Computed values

rock salt AgCl, shear strain of +4.5% between the [001] and [110] directions
functional: DFT (PBE)
mean electronic relative permittivity: 5.285
long-wavelength refractive index (mean over directions): 2.299
experimental value: unstrained AgCl (Fm-3m): electronic permittivity = 4 (square of refractive index); unstrained AgCl (halite structure, Fm-3m): refractive index = 2.06 (at 589 nm)